scandium sesquisulfide in C2/m was studied in DFT-r2SCAN, where its shear modulus equals 39 GPa and its Young's modulus equals 96 GPa. Mg3Hf5N8 in R-3m was studied in DFT-r2SCAN, where its shear modulus equals 167 GPa and its Young's modulus equals 401 GPa. Within DFT-r2SCAN, O3RaSi in C2/c is found to have a shear modulus of 30 GPa and a Young's modulus of 77 GPa. MgCd2Sb2 in P42/nmc was studied in r2SCAN+rVV10, where its shear modulus equals 17 GPa and its Young's modulus equals 46 GPa. Within DFT-PBEsol, ReSiTi2 in Ama2 is found to have a shear modulus of 98 GPa and a Young's modulus of 255 GPa. samarium nickelate in R-3c was studied in DFT-r2SCAN, where its shear modulus equals 86 GPa and its Young's modulus equals 227 GPa. Hf4V3C3Cl7F in P3m1 was studied in DFT-r2SCAN, where its shear modulus equals 22 GPa and its Young's modulus equals 54 GPa. Within r2SCAN+U, Cs7Cu7O16 in C2/m is found to have a shear modulus of 7 GPa and a Young's modulus of 18 GPa.